LaRu4B4 in P42/n by DFT (r2SCAN) -> electronic DOS at the Fermi energy 0.72 per eV per atom